First-principles data

rhombohedral CsIn$_{2}$NpI$_{6}$ in R3, No. 146
functional: r2SCAN+U
mean Cs Bader volume: 42.2 Å^3
mean In Bader volume: 33.9 Å^3
mean Np Bader volume: 24.2 Å^3
mean I Bader volume: 55.9 Å^3

triclinic SbI$_{3}$Cl$_{8}$ in P$\bar{1}$, No. 2
functional: r2SCAN+rVV10
mean Sb Bader volume: 12.4 Å^3
mean I Bader volume: 37.2 Å^3
mean Cl Bader volume: 30.3 Å^3

ScGeMoO6 in P42nm
functional: r2SCAN+U
mean Sc Bader volume: 8.2 Å^3
mean Ge Bader volume: 6.2 Å^3
mean Mo Bader volume: 9.4 Å^3
mean O Bader volume: 12.2 Å^3

monoclinic K$_{2}$La$_{2}$PaSe$_{6}$ in C2/m, No. 12
functional: r2SCAN+rVV10
mean K Bader volume: 22.5 Å^3
mean La Bader volume: 22.4 Å^3
mean Pa Bader volume: 21.6 Å^3
mean Se Bader volume: 41.8 Å^3

monoclinic Ba$_{8}$Pd$_{2}$Pt$_{3}$ in C2/m, No. 12
functional: DFT-r2SCAN
mean Ba Bader volume: 37.8 Å^3
mean Pd Bader volume: 46.6 Å^3
mean Pt Bader volume: 44.2 Å^3

α-dysprosium
functional: DFT-r2SCAN
mean Dy Bader volume: 32.2 Å^3

cubic AgMnO$_{3}$ in Im$\bar{3}$, No. 204
functional: r2SCAN+U
mean Ag Bader volume: 13.2 Å^3
mean Mn Bader volume: 7.1 Å^3
mean O Bader volume: 10.5 Å^3

monoclinic C$_{13}$H$_{11}$N$_{3}$O$_{3}$ in Pc, No. 7
functional: r2SCAN+rVV10
mean C Bader volume: 10.2 Å^3
mean H Bader volume: 5.6 Å^3
mean O Bader volume: 16.8 Å^3
mean N Bader volume: 10.7 Å^3